Simulation summary

Compound; Case; Theory; Remark; Breaking Pt-C bond distance at the TS [Å]; Absolute value of the transition-state imaginary frequency, frozen slab [cm⁻¹]; net charge on the adsorbate at the saddle point (Bader partitioning) [e]; ZPE correction to the forward barrier [eV]
elementary step Pt(CH₃)(CO)₂* + * → Pt(CH₃)(CO)* + CO* on Pt(111); -; rev-vdW-DF2; -; 2.59; 133; -0.03; 0.00
reaction Pt(CH3)3(Cp)* → Pt(CH3)2(Cp)* + CH3* on Si-terminated PtSi(011) (axes b < a < c) precovered with 3.8 CH3 per nm²; 1.58 nm² cell; rev-vdW-DF2; the saddle is mainly another motion than the bond's breaking; 2.24; 20; -0.57; -0.05